Simulation summary

hexagonal Al3Au2Sr in P6/mmm | PBEsol+D3(BJ) | density of states within about 0.4 eV of the Fermi level 0.348 states/eV per atom
Ta2CrCo3 in R-3m | WC | density of states within about 0.4 eV of the Fermi level 1.258 states/eV per atom
orthorhombic AgAu3 in Fmmm | r2SCAN+SOC | density of states within about 0.4 eV of the Fermi level 0.278 states/eV per atom
VPt in P4/nmm | DFT-HSE06 | density of states within about 0.4 eV of the Fermi level 0.561 states/eV per atom | highest zone-centre vibration of the computed cell 305.8 cm⁻¹
Ba4AlGaTe8 in Pm | HISS | density of states within about 0.4 eV of the Fermi level 0.057 states/eV per atom
monoclinic VTiSi2C4 in Pm | r2SCAN+rVV10 | density of states within about 0.4 eV of the Fermi level 0.403 states/eV per atom | energy of mixing from TiSi3C4 and TiV3C4 in the Pmm2 structure 83.31 meV/atom
rhombohedral Sn6Cu3NiCo2 in R-3, at a pressure of 16 GPa | DFT-r2SCAN | density of states within about 0.4 eV of the Fermi level 0.454 states/eV per atom
orthorhombic PdWHf2 in Cmmm | HISS | density of states within about 0.4 eV of the Fermi level 0.528 states/eV per atom
TiSn3Se8 in P2/m, +3.6% uniaxial strain along [100], other dimensions held | rev-vdW-DF2 | density of states within about 0.4 eV of the Fermi level 0.351 states/eV per atom | energy relative to the unstrained cell 9.513 meV/atom | uniaxial stress, positive in tension 3.153 GPa
InGeSb in P213 | DFT (LDA) | density of states within about 0.4 eV of the Fermi level 0.588 states/eV per atom
monoclinic LiS8 in C2/m | DFT (LDA) | density of states within about 0.4 eV of the Fermi level 0.226 states/eV per atom
orthorhombic Pb3Au6Nb2Ta in Cmmm | SOGGA | density of states within about 0.4 eV of the Fermi level 0.573 states/eV per atom